With r2SCAN+rVV10 with HSE06 band edges, we obtain for a bismuth self-interstitial in bismuth telluride Bi₂Te₃ (C2/m) (remark: further charges may be stable; From another starting structure this defect rearranged the whole cell, so a lower form exists, its energies are upper limits, and its levels may be wrong) a trap level Et − Ev (+3/+1) of 0.44 eV, a trap depth Ec − Et (+3/+1) of 0.10 eV, a trap level Et − Ev (+1/0) of 0.54 eV and a trap depth Ec − Et (+1/0) of 0.00 eV.